1. β-ZrF₄(100) + 1 ZrF₄ unit, reaction Zr(acnac)3* + F* → ZrF(acnac)3(g) (acnac = 4-iminopent-2-en-2-olate) at the added Zr atom (originally bonded to 6 F), lateral cell area of 1.54 nm²: rev-vdW-DF2//r2SCAN+rVV10 (remark: not checked against measurements; a state may be metastable) desorption energy of the volatile etch product 2.76 eV
2. α-AlF₃(011̄2) with a single AlF₃ ad-unit, reaction Al(NH2)* + 2 F* → AlF2(NH2)(g) at the added Al atom (originally bonded to 5 F), lateral cell area of 1.92 nm²: rev-vdW-DF2//r2SCAN+rVV10 (remark: not checked against measurements) desorption energy of the volatile etch product 3.39 eV
3. YF₃(010) carrying one additional YF₃ formula unit, reaction Y* + 3 F* → YF3(g) at the added Y atom (originally bonded to 6 F), lateral cell area of 1.66 nm²: ωB97M-V//r2SCAN+rVV10 (remark: not checked against measurements) desorption energy of the volatile etch product 3.41 eV
4. (111) BaF₂ surface, reaction Ba(NH3)* + 2 F* → Ba vacancy + BaF2(NH3)(g) at a top Ba atom (originally bonded to 7 F), lateral cell area of 1.48 nm²: HSE06-D3(BJ)//r2SCAN+rVV10 (remark: not checked against measurements) desorption energy of the volatile etch product 5.68 eV
5. β-ZrF4(100), reaction Zr(tfac)3* + F* → Zr vacancy + ZrF(tfac)3(g) (tfac = trifluoroacetylacetonate) at a top Zr atom (originally bonded to 6 F), 1.54 nm² cell: r2SCAN+rVV10 (remark: not checked against measurements; a state may be metastable; crowded by its periodic images) desorption energy of the volatile etch product 4.06 eV
6. pristine rutile GeO₂(110), reaction Ge(acac)4* + 4 H* (on O) → Ge vacancy holding 4 H + Ge(acac)4(g) at a top Ge atom (originally bonded to 5 O), lateral cell area of 1.43 nm²: r2SCAN+rVV10 (remark: not checked against measurements; crowded by its periodic images; sensitive to the slab's thickness) desorption energy of the volatile etch product 3.39 eV
7. clean bixbyite Y₂O₃(111), reaction YCl3(N2H4)2* + 3 H* (on O) → Y vacancy holding 3 H + YCl3(N2H4)2(g) at a top Y atom (originally bonded to 5 O), lateral cell area of 1.94 nm²: rev-vdW-DF2//r2SCAN+rVV10 (remark: not checked against measurements; a state may be metastable) desorption energy of the volatile etch product 5.66 eV
8. (110) ZnF₂ surface, reaction Zn(THF)* + 2 F* → Zn vacancy + ZnF2(THF)(g) at a top Zn atom (originally bonded to 5 F), lateral cell area of 1.65 nm²: rev-vdW-DF2//r2SCAN+rVV10 (remark: not checked against measurements) desorption energy of the volatile etch product 3.66 eV
9. PbF₂(111) in the β phase, reaction Pb(CH3)2* → Pb vacancy + Pb(CH3)2(g) at a top Pb atom (originally bonded to 7 F), lateral cell area of 1.35 nm²: rev-vdW-DF2//r2SCAN+rVV10 (remark: not checked against measurements; may include a rearrangement of the surface; the vacancy's form may be peculiar to r2SCAN+rVV10) desorption energy of the volatile etch product 1.48 eV
10. LaCl3(10-10), reaction La(DME)* + 3 Cl* → La vacancy + LaCl3(DME)(g) (DME = 1,2-dimethoxyethane) at a top La atom (originally bonded to 8 Cl), 1.96 nm² cell: rev-vdW-DF2//r2SCAN+rVV10 (remark: not checked against measurements) desorption energy of the volatile etch product 3.94 eV
11. (110) facet of α-PdCl₂, reaction Pd(CH3CN)* + 2 Cl* → Pd vacancy + PdCl2(CH3CN)(g) at a top Pd atom (originally bonded to 4 Cl), lateral cell area of 1.55 nm²: RPBE//r2SCAN+rVV10 (remark: not checked against measurements; a state may be metastable) desorption energy of the volatile etch product 1.34 eV
12. (110) CoF₂ surface, reaction Co* + 2 F* → Co vacancy + CoF2(g) at a top Co atom (originally bonded to 5 F), lateral cell area of 1.25 nm²: RPBE//r2SCAN+rVV10 (remark: not checked against measurements; its electronic state is in doubt) desorption energy of the volatile etch product 1.94 eV
13. (001) SnF₄ surface, reaction Sn(THF)* + 4 F* → Sn vacancy + SnF4(THF)(g) at a top Sn atom (originally bonded to 6 F), lateral cell area of 1.65 nm²: ωB97M-V//r2SCAN+rVV10 (remark: not checked against measurements) desorption energy of the volatile etch product 4.61 eV
14. GaF₃(011̄2) slab at its fivefold-coordinated site, reaction Ga(CO)2* + 3 F* → Ga vacancy + GaF3(CO)2(g) at a top Ga atom (originally bonded to 5 F), lateral cell area of 2.01 nm²: RPBE//r2SCAN+rVV10 (remark: not checked against measurements; a state may be metastable) desorption energy of the volatile etch product 1.02 eV
15. m-HfO₂(1̄11) fluorinated to 18.3 F per nm², reaction HfBr3* + F* → Hf vacancy + HfFBr3(g) at a top Hf atom (originally bonded to 6 F; already out on the surface, 6.3 Å from its lattice site), surface: rebuilt, cell area: 1.31 nm²: ωB97M-V//r2SCAN+rVV10 (remark: not checked against measurements; the surface has many rebuilt forms, and lower ones may exist; the surface is metastable, as it has a lower form) desorption energy of the volatile etch product 2.67 eV
16. (110) CuCl surface, reaction Cu(SMe2)* + Cl* → Cu vacancy + CuCl(SMe2)(g) at a top Cu atom (originally bonded to 3 Cl), lateral cell area of 1.60 nm²: ωB97M-V//r2SCAN+rVV10 (remark: not checked against measurements; the whole slab distorted, so it may not be the real surface) desorption energy of the volatile etch product 1.96 eV
17. CaF2(111), reaction Ca(HCOO)* + F* → Ca vacancy + CaF(HCOO)(g) at a top Ca atom (originally bonded to 7 F), 1.52 nm² cell: ωB97M-V//r2SCAN+rVV10 (remark: not checked against measurements) desorption energy of the volatile etch product 6.07 eV
18. α-Al₂O₃(0001) slab with a fluorinated surface holding 15.3 F per nm², reaction Al(CF3COO)3* → Al vacancy + Al(CF3COO)3(g) at a top Al atom (originally bonded to 3 O and 3 F), lateral cell area of 1.37 nm²: HSE06-D3(BJ)//r2SCAN+rVV10 (remark: not checked against measurements) desorption energy of the volatile etch product 3.05 eV
19. CoCl₂(101̄4) carrying one additional CoCl₂ formula unit, reaction Co(CO)2* + 2 Cl* → CoCl2(CO)2(g) at the added Co atom (originally bonded to 4 Cl), lateral cell area of 1.49 nm²: RPBE//r2SCAN+rVV10 (remark: not checked against measurements; another spin state is close in energy; its electronic state is in doubt) desorption energy of the volatile etch product 0.18 eV
20. clean hexagonal La₂O₃(0001) surface, reaction La(CH3COO)3* + 3 H* (on O) → La vacancy holding 3 H + La(CH3COO)3(g) at a top La atom (originally bonded to 6 O), lateral cell area of 1.20 nm²: HSE06-D3(BJ)//r2SCAN+rVV10 (remark: not checked against measurements; a state may be metastable) desorption energy of the volatile etch product 5.17 eV
21. (0001) LaF₃ surface, reaction La(acnac)2* + F* → La vacancy + LaF(acnac)2(g) (acnac = 4-iminopent-2-en-2-olate) at a top La atom (originally bonded to 9 F), lateral cell area of 1.33 nm²: rev-vdW-DF2//r2SCAN+rVV10 (remark: not checked against measurements; a state may be metastable) desorption energy of the volatile etch product 4.68 eV
22. a-HfF₄, reaction Hf(OCH3)4* → Hf vacancy + Hf(OCH3)4(g) at a top Hf atom (originally bonded to 6 F), lateral cell area of 1.39 nm²: rev-vdW-DF2//r2SCAN+rVV10 (remark: not checked against measurements; a state may be metastable; one site of one small amorphous model) desorption energy of the volatile etch product 3.17 eV
23. Cl-terminated (1̄11) surface of monoclinic HfO₂ with 9.2 Cl atoms per nm², reaction Hf(CF3COO)2* + 2 Cl* → Hf vacancy + HfCl2(CF3COO)2(g) at a top Hf atom (originally bonded to 4 O and 3 Cl), lateral cell area of 1.31 nm²: RPBE//r2SCAN+rVV10 (remark: not checked against measurements; includes the strain of a crowded layer; may include a rearrangement of the surface) desorption energy of the volatile etch product 0.57 eV
24. adsorbate-free NiO(100), reaction NiCl2(CO)2* + 2 H* (on O) → Ni vacancy holding 2 H + NiCl2(CO)2(g) at a top Ni atom (originally bonded to 5 O), lateral cell area of 1.38 nm²: HSE06-D3(BJ)//r2SCAN+rVV10 (remark: not checked against measurements; a state may be metastable; another spin state is close in energy; electrons also move or pair) desorption energy of the volatile etch product 1.57 eV